Computed values

HSE06 gives the (C_N + C_N) complex in h-BN (space group P6₃/mmc, #194) (at the measured lattice, charge +1, spin 1/2, about C2v symmetry, nucleus: C with 3 B at 1.51 to 1.54 Å, part of the defect and with the most spin, mean of 2 alike) a ¹³C isotropic hyperfine parameter a_iso of 13.2 MHz, a dipolar ¹³C hyperfine coupling constant T (A∥ = a_iso + 2T) of 23.9 MHz, a spin density integrated over the atom's Voronoi cell of 0.274 electrons, a l = 0 projected spin population in the atom's PAW sphere of 0.007 electrons and a p-projected spin magnetization within the atom's PAW sphere of 0.133 electrons.

a mean-field microkinetic model on optB88-vdW//rev-vdW-DF2 (worse than guessing on published processes) gives Ir-on-Ir(111) thermal ALD (Ir(hfac)(CO)₂ → O₂) (doses: 10 Pa for 2 s then 100 Pa for 10 s, with 5 s purges, hfac: hexafluoroacetylacetonate) (remark: this model missed its lab check; the model has no sink for the precursor's carbon, so any that stays limits growth; no growth of Ir, with solid C favoured; that may be false, as this functional puts deposition too far uphill) a net GPC (Ir, 100 °C) of 0.00 atoms/nm².

PBEsol gives hexagonal ZnO (zinc oxide) (space group P6₃mc, #186) (wurtzite structure, in hydrostatic tension) (remark: not checked against measurements; the crystal gives way abruptly) an ideal hydrostatic tensile strength (first maximum of the true stress) of 21.8 GPa and an average engineering linear strain at the stress maximum of 10 %.

RPBE predicts that Zn segregated at the Σ5 (210)[001] symmetric tilt grain boundary in bcc W (one solute atom per 0.90 nm²) (remark: the same calculation in r2SCAN missed its lab check) has a solute binding energy at the most stable site relative to a substitutional site in bulk W, negative if bound of -1.08 eV.